Calculated properties

thermal ALD of ruthenium on Ru(0001) with bis(ethylcyclopentadienyl)ruthenium as the precursor and NH3 as the co-reactant (doses: 10 Pa for 2 s then 100 Pa for 10 s, with 5 s purges) was studied in a mean-field microkinetic model on rev-vdW-DF2 (worse than guessing on published processes) (remark: this model missed its lab check; the model has no sink for the precursor's carbon, so any that stays limits growth; self-limited growth, with solid C favoured), where its net areal density of Ru atoms added per cycle at 400 °C equals 0.47 atoms/nm².